compound  symmetry  system  experiment  method  remark  result
WMoNi4  C2/m  (100) surface, 3.8 Å film  -  PBEsol  -  calculated VBM–CBM gap 0.00 eV
MoP2  C2/m  -  -  optB88-vdW  doubtful: it includes the strain energy of another functional's geometry  formation energy per atom -0.46 eV per atom
Li4NH  I41/a  -  -  r²SCAN  -  formation energy per atom -0.46 eV per atom
Bi3SbSe2STe3  Cm  -  -  PBE+D3(BJ)  -  direction-averaged hole mass mh (harmonic mean) 0.131 m_0; formation energy referenced to the Cm phases of Bi3SbS3Te3 and Bi3SbSe3Te3 2.612 meV per atom
Nb2AsP  Pc  (010) facet, 9.6 Å thin film  -  PBEsol  -  surface energy γ 2.19 J m-2
HfCoNiSi2  I-4m2  (100) facet, 7.5 Å thin film  -  r²SCAN  -  electron work function 4.50 eV
YAlN2  R3m  (11-20) facet, 5.1 Å thin film  -  PBE  -  electron affinity (EA) 2.59 eV
omeiite (OsAs2)  Pnnm  Sb substituting for As, 1 in 16  -  revTPSS  doubtful: it includes the strain energy of another functional's geometry  substitution energy 0.55 eV
Cu2In2STe3  C2  -  -  PBE  -  ρ 5.613 g/cm³; average nearest-neighbor distance 2.493 angstrom; a 13.66 angstrom; b lattice parameter 6.100 angstrom; lattice constant c 6.117 angstrom; interaxial angle β in the conventional cell 116.4 °
copper aluminum telluride  I-42d  (110) facet, 10.8 Å thin film  -  r²SCAN  -  IP 5.23 eV
In4Al2As5Sb  P1  Ge substituting for Al (site 1 of 2), 1 in 4  -  r²SCAN  -  calculated HOMO-LUMO gap 0.000 eV
WMoSe4  -  neutral W vacancy defect in a sheet, relative to the pure elements, supercell of 36 atoms  -  PET-OMat-S (machine-learned potential)  -  formation energy 4.25 eV
AlB2N3  Cc  (010) facet, 12.1 Å thin film  -  LDA  -  calculated VBM–CBM gap 2.44 eV
HgGeSb2  R3m  (11-20) surface, 4.5 Å film  -  LDA  -  calculated VBM–CBM gap 0.48 eV
InAl4Sb5  Cm  Ti substituting for Al (site 3 of 4), 1 in 12  -  PBE  doubtful: it includes the strain energy of another functional's geometry  substitution energy 0.99 eV
zinc-blende ZnS  F-43m  neutral Cu interstitial, 32-atom cell, Zn-rich  -  MACE-MPA-0 (machine-learned potential)  -  formation energy 1.36 eV
In2Ga4Se3S3  Cm  2D form, 2-layer  -  HSE06@PBE  doubtful  electron affinity (EA) 4.00 eV
K3SbO4  P2/c  Cs substituting for K (site 2 of 3), 1 in 12  -  PBEsol  -  a 6.529 angstrom; b lattice parameter 7.598 angstrom; lattice constant c 5.703 angstrom; mean distance between the dopant and its 6 nearest neighbours 2.852 angstrom; volumetric strain based on volume per atom 3.908 %
Ti2CN  I41/amd  P substituting for N, site fraction 1/8  -  LAK  -  DOS near EF (about ±0.4 eV) 0.292 states/eV per atom
silicon dioxide  P6322  Ag substituting for Si, site fraction 1/12  undoped SiO2 (quartz, P3121): band gap = 9.0 eV (approximate)  LDA  doubtful: the cell's symmetry or starting geometry may have kept it from a lower structure  calculated maximum gap around the Fermi energy 4.199 eV; calculated HOMO-LUMO gap 0.406 eV
As2S3  P21/c  sheet, 1 layer  -  PBE+D3(BJ)  -  average nearest-neighbor distance 2.285 angstrom; separation of the outermost nuclei along the surface normal 2.680 angstrom; a 4.221 angstrom; b lattice parameter 11.43 angstrom
CdInAlO4  R3m  (11-20) facet, 8.4 Å thin film  -  PBE  -  average nearest-neighbor distance 1.985 angstrom; slab thickness between the outermost nuclei 7.391 angstrom; shortest interatomic distance 1.791 angstrom
YInN2  P4/mmm  (110) facet, 9.5 Å thin film  -  PBE  -  electron work function 3.62 eV
Sb2STe2  R3m  sheet, 3 layers  -  r2SCAN+D3(BJ)  doubtful  electron affinity (EA) 3.85 eV